| Formula | Space group | Functional | ΔEf [eV/atom] |
|---|---|---|---|
| Ba4CaCu2Fe4F28 | C2 | r2SCAN+U | -3.05 |